Ba3 Br1 Ca4 Cl1 H12 in P-6; hybrid DFT (HSE06); theoretical direct gap E_g^dir: 4.35 eV; theoretical band-gap energy (incl. SOC): 3.71 eV
γ-magnesium orthogermanate; hybrid DFT (HSE06); theoretical direct gap E_g^dir: 5.22 eV [measured: Mg2GeO4 (spinel, Fd-3m): optical gap = 5.1 eV (film, spectroscopic ellipsometry)]
yttrium bismuth oxide YBiO4 in P4212; HSE06+D3; theoretical direct gap E_g^dir: 2.69 eV; theoretical band-gap energy (incl. SOC): 2.65 eV; theoretical density: 7.95 g/cc; energy above the convex hull of competing phases: -4 meV per atom
copper(II) metavanadate in P21/c; hybrid DFT (HSE06); theoretical direct gap E_g^dir: 3.78 eV; theoretical density: 3.73 g/cc; energy above the convex hull of competing phases: 11 meV per atom
La1 P1 Se4 in P21/m; HSE06+D3; theoretical direct gap E_g^dir: 1.91 eV; theoretical band-gap energy (incl. SOC): 1.84 eV; theoretical density: 5.02 g/cc; energy above the convex hull of competing phases: 40 meV per atom
wurtz-stannite Cu2MgSiS4; hybrid DFT (HSE06); theoretical direct gap E_g^dir: 3.07 eV [measured: band gap = 3.2 eV (orthorhombic)]
Ag2 Hg2 S3 Se2 Si1 in C2; DFT (r2SCAN); theoretical direct gap E_g^dir: 0.75 eV
La3 N11 Si6 in P4bm; hybrid DFT (HSE06); theoretical direct gap E_g^dir: 4.35 eV; theoretical band-gap energy (incl. SOC): 4.35 eV; theoretical density: 4.89 g/cc; energy above the convex hull of competing phases: -35 meV per atom
Ac1 H2 K1 N2 in R-3m; DFT (r2SCAN); theoretical direct gap E_g^dir: 2.25 eV
AgAuSe in P21/m; hybrid DFT (HSE06); theoretical direct gap E_g^dir: 1.20 eV; theoretical band-gap energy (incl. SOC): 0.12 eV
S3 Sb1 Sc3 in I4132; hybrid DFT (HSE06); theoretical direct gap E_g^dir: 0.51 eV; theoretical band-gap energy (incl. SOC): 0.37 eV
As1 Mg3 N1 in Imma; r²SCANh; theoretical direct gap E_g^dir: 2.52 eV; theoretical band-gap energy (incl. SOC): 2.45 eV; theoretical density: 3.63 g/cc; energy above the convex hull of competing phases: -38 meV per atom
Bi4 O15 Te1 W2 in P1; r²SCAN+U; theoretical direct gap E_g^dir: 2.55 eV
Br2 Ga2 Hg1 S3 in Amm2; hybrid DFT (HSE06); theoretical direct gap E_g^dir: 2.49 eV
CuReO4 in Fd-3m; hybrid DFT (HSE06); theoretical direct gap E_g^dir: 3.07 eV
B2 Hf1 Mg3 O8 in P21/c; hybrid DFT (HSE06); theoretical direct gap E_g^dir: 6.52 eV